DFT results

| Compound | Symmetry | Case | Method | Remark | Result |
|---|---|---|---|---|---|
| AlH(N(CH3)2) adsorbed on Al/Sc-terminated Al3Sc(111) | - | - | r²SCAN+rVV10//rev-vdW-DF2 | the same calculation in rev-vdW-DF2 missed its lab check | formation energy (reference phases: Al(s), CH4(g), NH3(g), H2(g)) 0.84 eV |
| substitutional I on one Si site 4.5 Å below the Si-terminated CoSi2(111) surface | - | - | BEEF-vdW on rescaled rev-vdW-DF2 geometries | the same calculation in rev-vdW-DF2 missed its lab check on pure metals; the thin clean slab is slightly more stable with its upper planes slid | ΔE for host + HI(g) → host with I replacing one Si + ½ H2(g) + Si(s) 3.61 eV; impurity segregation energy, E(this site) − E(same site type 6.1 Å deep) -0.01 eV |
| amorphous InGaZnO_x (In/Ga/Zn molar ratio 4/2/3) | - | Zn atom (bonded to 4 O at 1.91 to 2.00 Å) (the lower in coupling of 2 such), defect-free, quenched sample 3 | HSE06 on r²SCAN geometries | such values missed their lab check; a learned potential made the glass; the sign means little, as η is near 1 | ⁶⁷Zn quadrupole coupling constant (C_Q) 13.3 MHz |
| InGaZnO4 | P2/m | Co on Ga's site, Ga and Zn ordered in rows, charge 0, spin 2, about Cs symmetry, nucleus: O with 1 Co at 1.87 Å, 1 Ga at 1.89 Å and 1 Zn at 2.01 Å, 1.87 Å from the atom with the most spin, mean of 2 alike | PBEsol on HSE06 geometries | - | isotropic hyperfine parameter a for ¹⁷O -15.0 MHz; A_dip(¹⁷O) (A∥ = A_iso + 2A_dip) -2.52 MHz; ¹⁷O quadrupole coupling constant 3.88 MHz; Voronoi spin population of the atom 0.233 electrons |
| NiO(Me-amd) adsorbed on Ni(111) | - | Me-amd: N,N'-dimethylacetamidinate | rev-vdW-DF2 | - | q_ads (Bader) -0.98 e; ΔΦ (after minus before adsorption) at one adsorbate per 0.85 nm² -1.35 eV; top harmonic vibrational frequency of the adsorbed species 3025 cm^-1 |
| gas-phase oxidative addition Rh(MeCp) + SiH2Cl2 → Rh(SiH2Cl)(MeCp)Cl | - | - | ωB97X-D3(BJ) | - | singlet TS entropy with respect to the isolated reactants (step 2 of 2, 298 K, 1 bar) -193.6 J/(mol K); ΔZPVE (TS minus isolated reactants, singlet PES, step 2 of 2) 3.7 kJ/mol |
| amorphous InGaZnO_x (In/Ga/Zn molar ratio 1/3/6) | - | H atom (neighbours Zn at 1.69 Å (which has 3 O), Zn at 1.70 Å (3 O); nearest O at 2.54 and 2.56 Å) at interstitial H (charge -1; as H on metal; nearest metals Zn at 1.7 Å, Zn at 1.7 Å, Ga at 2.6 Å, Zn at 2.7 Å and Ga at 3.0 Å) | r²SCAN | such values missed their lab check, which had only other elements; a learned potential made the glass; usually not the lowest form at this charge | nuclear quadrupole coupling constant C_Q of ²H 0.052 MHz; asymmetry η_Q of the quadrupole coupling tensor 0.50 |
| the gas-phase dissociative electron attachment e⁻ + GeF3I → GeF3⁻ + I | - | - | r²SCAN-D4//ωB97X-D3(BJ) | not checked against measurements | thermochemical threshold E_th(0 K) -0.92 eV |
| adsorbate-free Co (0001) facet | - | O atom (bonded to H and C, and to Co of the surface) of intact adsorbed iPrOH, coverage 1.19 per nm² | r²SCAN on r²SCAN+rVV10 geometries | - | Bader atomic charge q(O) in the electronic ground state -1.18 e |
| C2H2 adsorbed on N-terminated ε-TaN(10-11) | - | - | optB88-vdW//rev-vdW-DF2 | the same calculation in rev-vdW-DF2 missed its lab check on binding energies | Gibbs free energy change on adsorption (harmonic) at 200 °C and 10 Pa -2.34 eV; Gibbs free energy change on adsorption (harmonic) at 300 °C and 10 Pa -2.08 eV; Gibbs free energy change on adsorption (harmonic) at 400 °C and 10 Pa -1.82 eV |
| AlBr* + H* → Al* + HBr* on the W(110) surface | - | - | harmonic transition-state theory on rev-vdW-DF2 | this method missed its lab check on barriers; probably too high; no saddle, and the path may rise further | log10 k_fwd (s⁻¹ per site, unit coverages) at 200 °C -9.3; log10 k_fwd (s⁻¹ per site, unit coverages) at 300 °C -5.1; log10 k_fwd (s⁻¹ per site, unit coverages) at 400 °C -2.2; log10 of the reverse reaction rate per site in s⁻¹ at unit coverages and 300 °C 13.0 |
| RP-structured Sr5Ti4O13 | - | (001) film at +1% biaxial strain, space group Cmc21, the ideal Ruddlesden-Popper cell's axes a ≤ b | r²SCAN+rVV10 | not checked against measurements; its symmetry isn't settled | unit-cell edge length a 3.932 angstrom; lattice constant b 3.932 angstrom; c-axis lattice constant 35.651 angstrom; volume per f.u. 275.55 Å3; mean bridging-anion bond angle between neighbouring octahedra 176.3 deg |
| bare Mo(110) | - | ordered monolayer of the carboxylic acid C13H10O2 (R-COOH → RCOO* + ½ H2, R = biphenyl-4-yl), 4.09 molecules per nm², 2 per cell | rev-vdW-DF2 | a carboxylate has bent over, and binds through its carbon too | number of adsorbate–surface bonds averaged over the molecules 6 per molecule; avg. bond length, adsorbate O to substrate Mo 2.18 angstrom; avg. bond length, adsorbate C to substrate Mo 2.51 angstrom |
| reaction SiC* → C* + Si* on Si-terminated C54-TiSi2(111) | - | - | RPBE//rev-vdW-DF2 | not checked against measurements; the surface itself rearranges | ΔE_r (each adsorbed species calculated separately) 0.53 eV |
| cluster of 2 Pt atoms on adsorbate-free Si(100) in the p(2×2) buckled-dimer reconstruction | - | lowest form found, including any reaction with the surface | HSE06+D3(BJ)//r²SCAN+rVV10 | the same calculation in r2SCAN+rVV10 missed its lab check; it reacts with the surface, and a lower structure may well be missing; the program warned about an electronic state | cohesive energy per atom of the adsorbed cluster, including its bonding to the surface, vs. free atoms (positive = bound) 5.26 eV |
| trigonal Te | P3_121 | substitutional O | HSE06 | an unsure finite-size correction; a charge may not be stable; spin-orbit coupling matters here, and is left out; this method missed its lab check | charge-state transition level (0/-2) referenced to the VBM 0.49 eV; charge-state transition level (0/-2) under the CBM 0.23 eV |